First-principles data

rhombohedral ordered Cd₀.₂Zn₀.₈S₀.₄Se₀.₆ in R3m by optPBE-vdW (remark: doubtful: it includes the strain energy of another functional's geometry) -> heat of formation -0.75 eV/atom